DFT results

rev-vdW-DF2 gives the reaction Ru(cymene)(chd)* → Ru(cyclo[C(C(CH3)2)CHCHC(CH3)CHCH])(chd)* + H* on Ru(0001) precovered with 5.0 H per nm² (1.59 nm² cell, chd: 1,3-cyclohexadiene, cymene: p-cymene) (remark: this method missed its lab check on clean surfaces' barriers; the search may have missed a lower arrangement of the layer) an E_a from the adsorbed reactant of 0.29 eV and a difference in gas-referenced transition-state energy between the covered and clean surfaces (covered − clean) of 0.16 eV. RPBE//rev-vdW-DF2 gives SiH₃* → SiH₂* + H* on Mo(110) an E_a from the adsorbed reactant of 0.10 eV.